Calculated properties

When AlB2-type niobium diboride ((11-20) plane strained biaxially by -1%) is calculated with CHGNet 0.3.0 (machine-learned potential), the energy relative to the unstrained structure is 1.587 meV atom⁻¹ and the average in-plane normal stress (+ tensile, − compressive) is -2.297 GPa.
We ran PET-MAD-S 1.6 (machine-learned potential) on α-magnesium hydride (P42/mnm) (shear strain of +2.25% between the [001] and [100] directions) and found that its energy relative to the unstrained structure is 0.648 meV atom⁻¹ and its stress in shear is 0.910 GPa.
We ran rigid-ion Morse (force field) on B1 quicklime ((001) in-plane biaxial strain of +3.6%, no out-of-plane cell relaxation) and found that its energy relative to the unstrained structure is 29.27 meV atom⁻¹ and its average in-plane normal stress (+ tensile, − compressive) is 8.484 GPa.
When C2HfSi (P-4m2) (-3% strain along the [100] axis, no transverse cell relaxation) is calculated with PBEsol, the energy relative to the unstrained structure is 12.73 meV atom⁻¹ and the σ (uniaxial, tension positive) is -10.79 GPa.
We ran PBE on GeSi3 (P-4m2) ((110) plane strained biaxially by +3.6%) and found that its energy relative to the unstrained structure is 24.77 meV atom⁻¹ and its average in-plane normal stress (+ tensile, − compressive) is 4.919 GPa.
We ran PET-OMAD-S (machine-learned potential) on H4Na2Pt (I4/mmm) ((001) plane strained biaxially by +1%) and found that its energy relative to the unstrained structure is 0.459 meV atom⁻¹ and its average in-plane normal stress (+ tensile, − compressive) is 0.570 GPa.
When PtS (P42/mmc) (-2.25% uniaxial strain along [001], other dimensions held) is calculated with PBE, the energy relative to the unstrained structure is 9.302 meV atom⁻¹ and the σ (uniaxial, tension positive) is -6.953 GPa.
We ran PET-MAD-S 1.6 (machine-learned potential) on rutile MgF2 (P42/mnm) (+2% uniaxial strain along [001], other dimensions held) and found that its energy relative to the unstrained structure is 2.630 meV atom⁻¹ and its σ (uniaxial, tension positive) is 3.857 GPa.
We ran PBE on T2-Al2C2Mg (P-3m1) (+1% axial strain in the [11-20] direction) and found that its energy relative to the unstrained structure is 0.833 meV atom⁻¹ and its σ (uniaxial, tension positive) is 2.364 GPa.
We ran PBEsol on NiP4Si3 (I-42m) ((001) plane strained biaxially by -1%) and found that its energy relative to the unstrained structure is 1.963 meV atom⁻¹ and its average in-plane normal stress (+ tensile, − compressive) is -1.799 GPa.
When Ca3NSb (Pm-3m) ((111) plane strained biaxially by -3%) is calculated with PBE+D4, the energy relative to the unstrained structure is 19.69 meV atom⁻¹ and the average in-plane normal stress (+ tensile, − compressive) is -4.868 GPa.
When C3Si2Ti (I-4m2) ((001) plane strained biaxially by +3%) is calculated with PET-OMat-S (machine-learned potential), the energy relative to the unstrained structure is 19.14 meV atom⁻¹ and the average in-plane normal stress (+ tensile, − compressive) is 8.587 GPa.